Calculated properties

bare Ru(0001) compared with β-Si3N4(0001) terminated by 6.0 OH and 6.0 NH groups per nm², initial uptake of bis(ethylcyclopentadienyl)ruthenium after the inhibitor butanal (100 Pa; a layer with a one-molecule gap in each cell wherever it stays), precursor pressure of 10 Pa / transition-state theory on optB88-vdW//r2SCAN+rVV10 (no better than guessing on published processes) (remark: r2SCAN+rVV10 missed its lab check on sticking probabilities; first steps on ideal surfaces, not a film's selectivity; the slab has a lower form; this approach missed its lab check on selectivity; uptake on Ru(0001) may be too high) / log10 of the uptake rate on Ru(0001) over that on hydroxylated Si3N4 at 150 °C: 19.1 / log10 of the uptake rate on Ru(0001) over that on hydroxylated Si3N4 at 250 °C: 15.1 / log10 of the uptake rate on Ru(0001) over that on hydroxylated Si3N4 at 350 °C: 12.2